Calculated properties

Compound, Case, Theory, Remark, Result
(2 3 1) APB (R = 1/2[1 -1 1]) in CsCl-type ScAl, -, r2SCAN + Landauer transport, this method missed its lab check on pure metals' clean boundaries, specific resistance (resistance × area) 3.11 fΩ m²; mean electron reflection probability 54.3 %; area-normalized Landauer conductance 0.1748 ×10¹⁵ S/m²
N-terminated rock-salt TaN(111) / MnP-type NiSi(010) junction, "written bottom/top, 10:3 surface unit cells matched, mismatch strain up to 1.7%, each crystal twisted by 7° from the previous one (close-packed rows)", PBEsol + spin-orbit coupling + Landauer transport, the same calculation in r2SCAN missed its lab check on sharp joins of pure metals; an idealized interface; a form of nearly equal energy has another resistance; a layer is distorted or partly rebuilt, specific resistance (resistance × area) 4.28 fΩ m²; R̄ (incident from the upper NiSi) 67.2 %; area-normalized Landauer conductance 0.1819 ×10¹⁵ S/m²
"NiAl grain boundary (CsCl prototype, asymmetric tilt, rotation axis [110], rotation angle 12.7°, GB planes (-6 6 7)/(-7 7 5))", -, PBEsol + Landauer transport, the same calculation in r2SCAN missed its lab check on pure metals' clean boundaries; a form of nearly equal energy has another resistance, specific resistance (resistance × area) 0.362 fΩ m²; mean electron reflection probability 28.1 %; area-normalized Landauer conductance 0.7759 ×10¹⁵ S/m²
N-terminated rock-salt TaN(111) / CsCl-type NiAl(110) junction, "written bottom/top, 11:8 surface unit cells matched, mismatch strain up to 1.8%, each crystal twisted by 8° from the previous one (close-packed rows)", LAK + Landauer transport, the same calculation in r2SCAN missed its lab check on sharp joins of pure metals; an idealized interface; a form of nearly equal energy has another resistance; a layer is distorted or partly rebuilt, specific resistance (resistance × area) 7.82 fΩ m²; area-normalized Landauer conductance 0.1161 ×10¹⁵ S/m²
twin boundary on the (44-83) plane of WC-type TaN, -, PBEsol + Landauer transport, "the same calculation in r2SCAN missed its lab check on pure metals' clean boundaries; a lower structure may exist; sensitive to the cell, as the crystal has few channels; its magnetic state is unsure", specific resistance (resistance × area) 39.8 fΩ m²; mean electron reflection probability 63.7 %; area-normalized Landauer conductance 0.01600 ×10¹⁵ S/m²
the Si-rich antiphase boundary on (0 0 1) with displacement vector 1/3[0 0 1] in C11b WSi2, -, LAK + Landauer transport, "the same calculation in r2SCAN missed its lab check on pure metals' clean boundaries; sensitive to the cell, as the crystal has few channels", specific resistance (resistance × area) 2.80 fΩ m²; mean electron reflection probability 26.2 %; area-normalized Landauer conductance 0.09362 ×10¹⁵ S/m²
interlayer of oxygen (7 atoms/nm²) sandwiched between two (0001) surfaces of C40-type VSi2, "bottom layer named first, in-plane close-packed directions parallel", LDA + Landauer transport, the same calculation in r2SCAN missed its lab check on sharp joins of pure metals; an idealized interface; its magnetic state is unsure; a lower structure may exist, specific resistance (resistance × area) 3.01 fΩ m²; mean electron reflection probability 57.0 %; area-normalized Landauer conductance 0.1892 ×10¹⁵ S/m²
(20-21)[1-210] symmetric tilt grain boundary of hcp Hf, -, PBEsol + spin-orbit coupling + Landauer transport, the same calculation in r2SCAN missed its lab check, specific resistance (resistance × area) 1.94 fΩ m²; mean electron reflection probability 49.5 %; area-normalized Landauer conductance 0.2550 ×10¹⁵ S/m²
Al-terminated θ-CuAl2(110) / 7 atomic planes of Ti-terminated rock-salt TiN(111) / Al-terminated θ-CuAl2(110) junction, "bottom/middle/top, surface cell ratio 7:19:7, ε_max = 1.8%, in-plane rotation of close-packed rows between adjacent crystals 10° (lower interface), 10° (upper interface)", r2SCAN + Landauer transport, this method missed its lab check on sharp joins of pure metals; an idealized interface; a lead's crystal is distorted beside the interface; may not be converged, specific resistance (resistance × area) 4.50 fΩ m²; area-normalized Landauer conductance 0.1782 ×10¹⁵ S/m²